compound, space group, method, result
RhRb4O4, "I4/m, #87", r²SCAN, nearest neighbours (Rh–O) 1.92 Å; nearest neighbours (Rb–O) 2.71 Å
PuAg3Br7, "Cm, #8", r2SCAN+rVV10, nearest neighbours (Ag–Br) 2.55 Å; nearest neighbours (Pu–Br) 2.73 Å
Sc2NiGa5, I4/mmm, r²SCAN, nearest neighbours (Ga–Ga) 2.82 Å; nearest neighbours (Sc–Ga) 2.82 Å; nearest neighbours (Sc–Ni) 2.82 Å
Ra3SiO5, "I4/mcm, #140", r²SCAN, nearest neighbours (Si–O) 1.64 Å; nearest neighbours (Ra–O) 2.76 Å